Simulation summary

RPBE//rev-vdW-DF2 gives the reaction SiCl2OCH(CH3)2* → SiClOCH(CH3)2* + Cl* on Si/Ti-terminated C54-TiSi2(131) (axes a < b < c) an activation energy (E_a) relative to the adsorbed reactant state of 0.02 eV.

rev-vdW-DF2 gives the reaction Mo(CO)6* → Mo(CO)5* + CO* on Si-terminated tetragonal MoSi2(112) precovered with 4.8 H per nm² (1.65 nm² cell) (remark: this method missed its lab check on clean surfaces' barriers) an activation energy (E_a) relative to the adsorbed reactant state of 0.65 eV.

RPBE//rev-vdW-DF2 gives the reaction BH2OC(CF3)(CHC(CF3)(O))* → BHOC(CF3)(CHC(CF3)(O))* + H* on Ir(100) (remark: a lower, chelated state may have been missed; the reactant is unbound in this method, so this means little) an activation energy (E_a) relative to the adsorbed reactant state of 0.02 eV.

optB88-vdW//rev-vdW-DF2 predicts that the reaction HfH(cyclo[CCHCHCHCH])Cl* → HfH(cyclo[CCHCHCHCH])* + Cl* on Hf/N-terminated HfN(100) (remark: the same calculation in rev-vdW-DF2 missed its lab check) has an activation energy (E_a) relative to the adsorbed reactant state of 1.01 eV.

optB88-vdW//rev-vdW-DF2 predicts that the bond-breaking step Si2H6* → SiH3SiH2* + H* on chlorine-precovered ruthenium (0001), 5.9 Cl nm⁻² (periodic surface cell of 1.02 square nanometres) (remark: the same calculation in rev-vdW-DF2 missed its lab check on clean surfaces' barriers; an adsorbate has partly split; it may split as it lands) has an activation energy (E_a) relative to the adsorbed reactant state of 0.04 eV.

r2SCAN+rVV10//rev-vdW-DF2 gives Al(C2H5)3* → Al(C2H5)2* + C2H5* on F-precovered, Al-terminated RuAl(100) (11.2 F/nm²) (periodic surface cell of 1.07 square nanometres) (remark: the same calculation in rev-vdW-DF2 missed its lab check on clean surfaces' barriers; the layer rearranges into a higher form than its reference, and a lower one may exist; it may split as it lands) an activation energy (E_a) relative to the adsorbed reactant state of 0.13 eV.

r2SCAN+rVV10//rev-vdW-DF2 gives the reaction Rh(acac)(cod)* → Rh(cyclo[CH2CH2CHCHCH2CHCHCH])(acac)* + H* on Rh(111) precovered with 15.9 Zn per nm² (1.57 nm² cell, acac: acetylacetonate, cod: 1,5-cyclooctadiene) (remark: the same calculation in rev-vdW-DF2 missed its lab check on clean surfaces' barriers; the slab's lower magnetic state isn't used) an activation energy (E_a) relative to the adsorbed reactant state of 1.48 eV and a transition-state energy referenced to the vapour-phase reactant of 0.44 eV.

RPBE//rev-vdW-DF2 gives the reaction Mo(PhEt)2* → Mo(PhEt)* + PhEt* on Mo(110) precovered with 4.6 NH per nm² (1.75 nm² cell, PhEt: ethylbenzene) (remark: the path may rise further; only an estimate, as no saddle converged; the reactant is unbound in this method, so this means little) an activation energy (E_a) relative to the adsorbed reactant state of 1.32 eV.

r2SCAN+rVV10//rev-vdW-DF2 predicts that the reaction ZrCl4* → ZrCl3* + Cl* on Al-terminated D023-ZrAl3(110) (remark: the same calculation in rev-vdW-DF2 missed its lab check) has an activation energy (E_a) relative to the adsorbed reactant state of 1.13 eV and a transition-state energy referenced to the vapour-phase reactant of -1.47 eV.

rev-vdW-DF2 gives the reaction Ni(CH3N(CH3)CH2C(CH3)O)(dmap)* → Ni(dmap)* + CH3N(CH3)CH2C(CH3)O* on Al-terminated NiAl(100) (dmap: 1-dimethylamino-2-propoxide) (remark: this method missed its lab check; close to its periodic image, so may depend on the cell's size; an earlier saddle may be higher) an activation energy (E_a) relative to the adsorbed reactant state of 0.61 eV.

RPBE//rev-vdW-DF2 predicts that SiCl4* → SiCl3* + Cl* over Si-terminated CoSi2(111) in the presence of 0.7 iPr-DAD per nm² (1.49 nm² cell, iPr-dad: 1,4-diisopropyl-1,4-diazabutadiene) (remark: the reactant is unbound in this method, so this means little) has an activation energy (E_a) relative to the adsorbed reactant state of 1.40 eV.

r2SCAN+rVV10//rev-vdW-DF2 predicts that the reaction Me-amd* → CH3CNCH3* + CH3N* on Sc/Si-terminated ScSi(010) (axes c < a < b) (Me-amd: N,N'-dimethylacetamidinate) (remark: the same calculation in rev-vdW-DF2 missed its lab check; the surface itself rearranges; the barrier may be too low, as DFT didn't follow the whole path) has an activation energy (E_a) relative to the adsorbed reactant state of 1.80 eV.

RPBE//rev-vdW-DF2 gives the reaction Hf(N(CH3)2)2(Cp)* → Hf(N(CH3)2)(Cp)* + N(CH3)2* on Si-terminated HfSi(210) (axes b < c < a) an activation energy (E_a) relative to the adsorbed reactant state of 0.88 eV.

RPBE//rev-vdW-DF2 predicts that the reaction SiN(C(CH3)(NCH(CH3)2))(CH(CH3)2)* → iPr-amd* + Si* on Ni/Si-terminated NiSi(010) (axes b < a < c) (iPr-amd: N,N'-diisopropylacetamidinate) (remark: the surface itself rearranges; may include a sideways shift of the top layer, which this method favours) has an activation energy (E_a) relative to the adsorbed reactant state of 0.67 eV.

r2SCAN+rVV10//rev-vdW-DF2 predicts that Al(C2H5)–aminoalkoxide bond scission, Al(C2H5)(dmap)* → Al(C2H5)* + dmap*, on the aluminum-terminated Ni2Al3(10-11) surface (dmap: 1-dimethylamino-2-propoxide) (remark: the same calculation in rev-vdW-DF2 missed its lab check; DFT didn't follow the whole path) has an activation energy (E_a) relative to the adsorbed reactant state of 0.93 eV.

RPBE//rev-vdW-DF2 predicts that the reaction AlH2(dmap)* → AlH(dmap)* + H* on Al/Cu-terminated θ-CuAl2(101) (dmap: 1-dimethylamino-2-propoxide) (remark: a bond is so stretched that an adsorbate may be little more than its pieces; the path may not begin at the reactant's pose) has an activation energy (E_a) relative to the adsorbed reactant state of 0.33 eV.

optB88-vdW//rev-vdW-DF2 gives CH2C(CH)N* dissociating to CH2CN* + CH* on Al/Cu-terminated η2 CuAl(001) in the b < c < a axis convention (remark: the same calculation in rev-vdW-DF2 missed its lab check; the surface itself rearranges) an activation energy (E_a) relative to the adsorbed reactant state of 1.42 eV.

optB88-vdW//rev-vdW-DF2 predicts that the reaction ZrCp2Cl2* → ZrCpCl2* + (Cp)* on Si-terminated ZrSi2(021) (axes c < a < b) (remark: the same calculation in rev-vdW-DF2 missed its lab check; the barrier may be far too high, as the path may not begin at the reactant's lowest pose; the saddle is mainly another motion than the bond's breaking) has an activation energy (E_a) relative to the adsorbed reactant state of 0.98 eV and a transition-state energy referenced to the vapour-phase reactant of -0.22 eV.